* a shorted capacitor of polar (Pca21) Hf0.5Zr0.5O2 (001) between Mo(110) electrodes, 8 cation planes thick, ordered alloy, bcc Mo strained to fit the film, abrupt single-domain model, polarization counted from cubic fluorite, polarized from bottom to top, with one added H atom in the top electrode, one per 79 Å², neutral cell: PBEsol with a finer k-mesh on r2SCAN+rVV10 geometries (remark: not checked against measurements) raw formation energy of an added H atom with respect to H2 at 0 K 0.10 eV
* (001)-oriented polar orthorhombic Hf0.5Zr0.5O2 (space group Pca2_1) between short-circuited titanium-terminated TiN(111) electrodes, 8 cation planes thick, ordered alloy, rock-salt TiN strained to fit the film, abrupt single-domain model, polarization counted from cubic fluorite, polarized from bottom to top, with one added H atom in the top electrode, one per 79 Å², neutral cell: r2SCAN+rVV10 (remark: not checked against measurements; the film became distorted at an interface) raw formation energy of an added H atom with respect to H2 at 0 K 2.04 eV, electrons transferred from defect to bottom-electrode atoms (Bader) -0.13, defect-induced Bader electron gain of the top electrode's own atoms -0.30, Bader charge of the added H -0.40 e, depth of the added H past the electrode's first metal plane 2.62 Å